DFT results

[r2SCAN+rVV10] Sr3SbAs (#14): ΔE(VB1–VB2) = 0.07 eV
[r2SCAN+rVV10] NaInGa2I4 (P2/m): ΔE(VB1–VB2) = 2.13 eV
[DFT-r2SCAN] BaSnF4 (barium tetrafluorostannate) (#38): ΔE(VB1–VB2) = 2.79 eV
[DFT-r2SCAN] TlZrF5 (P21/c): ΔE(VB1–VB2) = 0.09 eV
[r2SCAN+rVV10] C11H8Br2N4 (#9): ΔE(VB1–VB2) = 0.00 eV
[DFT-r2SCAN] Ba2YTaO6 (barium yttrium tantalate) (#12): ΔE(VB1–VB2) = 0.00 eV
[r2SCAN+rVV10] Ca2SnGeSe4 (P2/m): ΔE(VB1–VB2) = 1.03 eV
[r2SCAN+rVV10] Na3ZnIn3Cl8 (R-3m): ΔE(VB1–VB2) = 0.00 eV
[DFT-r2SCAN] BaGaH5 (P21): ΔE(VB1–VB2) = 0.31 eV
[r2SCAN+rVV10] C14H8N2 (#14): ΔE(VB1–VB2) = 0.00 eV
[r2SCAN+rVV10] K2P3 (Fddd): ΔE(VB1–VB2) = 0.00 eV
[r2SCAN+rVV10] C16H12CdO5 (#13): ΔE(VB1–VB2) = 0.48 eV
[r2SCAN+rVV10] C14H9BrO3S (#4): ΔE(VB1–VB2) = 0.00 eV
[r2SCAN+rVV10] TlNa4Cl5 (#71): ΔE(VB1–VB2) = 1.76 eV
[r2SCAN+rVV10] ordered Cs0.5Rb0.5PbBi (#44): ΔE(VB1–VB2) = 0.41 eV
[DFT-r2SCAN] Ag2AsOF5 (Imm2): ΔE(VB1–VB2) = 0.15 eV
[DFT-r2SCAN] NbMgCaO4F (#15): ΔE(VB1–VB2) = 0.00 eV
[r2SCAN+rVV10] C22H16Ag4N14O12 (#2): ΔE(VB1–VB2) = 0.10 eV
[DFT-r2SCAN] Ge (germanium): ΔE(VB1–VB2) = 0.00 eV
[r2SCAN+rVV10] AuHgNaS2 (#49): ΔE(VB1–VB2) = 0.11 eV
[DFT-r2SCAN] YBa2HO3 (#129): ΔE(VB1–VB2) = 0.00 eV
[DFT-r2SCAN] ZrNaCs2OF5 (#107): ΔE(VB1–VB2) = 0.00 eV
[DFT-r2SCAN] Rb2CaPbF6 (Fm-3m): ΔE(VB1–VB2) = 2.11 eV
[DFT-r2SCAN] AgLuSe2 (#164): ΔE(VB1–VB2) = 0.00 eV